Simulation summary

LDA run on Mo3Se2S4 [P1] (remark: doubtful: it includes the strain energy of another functional's geometry) finished: energy of mixing from MoSe2 and MoS2 in the R3m structure = -1.292 meV/atom